Computed values

compound & space group & case & method & remark & result \\
\hline
Ag7MnHfV7F48 & C2/m, no. 12 & - & r2SCANh & the magnetic order is undecided & largest local moment 4.22 μ_B; magnetic polarization J 0.06 T \\
CdScHf2N2 & P63/mmc, no. 194 & neutral N monovacancy & DFT (LDA) & - & vacancy-induced change in total magnetic moment 0.00 μ_B \\
Na2Tl5Ag3Mg2Hg2S14 & P21, no. 4 & (1 0 -1) face & DFT-r2SCAN & perhaps lowered by a distortion & surface energy γ 0.29 J/m^2 \\
Cu2HgSiTeS3 & Cm, no. 8 & - & DFT-HSE06 & - & atomic volume 21.6 Å3/atom \\